First-principles data

- AgCaH6Rh (F-43m), Na dopant on a Ca site (Na_Ca), 1 out of 8: DFT (r2SCAN) (remark: doubtful: the moment doesn't fit the electron count, so bands are partly filled on this k-mesh) net spin magnetization integrated over the cell 0.786 Bohr magnetons, max. atomic spin moment m_s 0.041 Bohr magnetons
- Pb6STe5 (C2/m): hybrid DFT (HSE06) a 23.58 angstrom, b-axis length 4.542 angstrom, c 7.867 angstrom, D_calc 7.999 g/cc, ⟨d_NN⟩ 3.160 angstrom, interaxial angle β in the conventional cell 109.5 degrees
- Li2MgCoF6 (R3), Na substituting for Li (6-fold site), 1 in 8: hybrid DFT (HSE06) (remark: doubtful: it includes the strain energy of another functional's geometry) energy of substitution 0.6 eV
- Bi4GeTe7 (P-3m1), Nb dopant on a Bi site (Nb_Bi) (site 2 of 2), 1 out of 12: hybrid DFT (HSE06) (remark: doubtful: it includes the strain energy of another functional's geometry) energy of substitution 0.1 eV